DFT results

r²SCAN predicts that an O atom (bonded to 2 In and 1 Zn; to 2 In and 2 Zn without the defect; 2.80 Å from the defect) at an O vacancy holding two H (charge 0; as two H on metals; the missing O was bonded to 1 In, 1 Ga and 2 Zn; nearest metals In at 1.9 Å, Zn at 2.4 Å, Zn at 2.4 Å, Ga at 2.7 Å and Zn at 3.4 Å) in amorphous In-Ga-Zn oxide (In:Ga:Zn = 1:1:2) (remark: not checked against measurements; a learned potential made the glass; includes a lasting rearrangement of the glass; with the core hole its sign may differ) has an initial-state O 1s binding-energy shift (relative to its element's mean in the defect-free film) of -0.27 eV and an initial-state O 1s binding-energy shift (relative to the same atom without the defect) of -0.11 eV.
binary-encounter-Bethe (BEB) theory on Hartree-Fock orbitals with an ωB97M-V threshold gives gaseous Co(CO)(NO)(CNMe) (name: carbonyl(methyl isocyanide)(nitrosyl)cobalt) (remark: not checked against measurements; its ionization threshold is unsure; Hartree-Fock's electronic state may differ from DFT's; spin-contaminated) an electron-impact ionization rate coefficient (Maxwellian electrons, kT = 2 eV) of 5.1e-16 m³/s, an electron-impact ionization rate coefficient (Maxwellian electrons, kT = 3 eV) of 2.7e-15 m³/s, an electron-impact ionization rate coefficient (Maxwellian electrons, kT = 5 eV) of 1.5e-14 m³/s and an electron-impact ionization rate coefficient (Maxwellian electrons, kT = 10 eV) of 7.7e-14 m³/s.
transition-state theory with Eckart tunneling on ωB97M-V//ωB97X-D3(BJ) (ωB97X-V for some structures) predicts that the gas-phase reaction Ru(C6H6) + C6H5OH → RuH(OC6H5)(C6H6) (second reactant: a molecular model of a phenolic hydroxyl; surface modeled: an oxidised carbon mask, or a resist) (remark: not checked against measurements; another of the model's groups binds in the highest saddle, which may lie too low; needs a change of spin, so may be far slower; overstated, as the saddle lies below the reactants) has a log10 of the rate constant in cm³ molecule⁻¹ s⁻¹ (100 °C, singlet path, high-pressure limit) of -10.4, a log10 of the rate constant in cm³ molecule⁻¹ s⁻¹ (200 °C, singlet path, high-pressure limit) of -11.5, a log10 of the rate constant in cm³ molecule⁻¹ s⁻¹ (300 °C, singlet path, high-pressure limit) of -12.3 and a log10 of the rate constant in cm³ molecule⁻¹ s⁻¹ (400 °C, singlet path, high-pressure limit) of -12.7.
ωB97M-V//ωB97X-D3(BJ) predicts that the gas-phase electron-impact dissociative ionization IrClBr₃ + e⁻ → Cl⁺ + IrBr₃ + 2e⁻ (remark: not checked against measurements; a ground state's spin is unsure) has a thermochemical threshold energy at 0 K of 15.20 eV.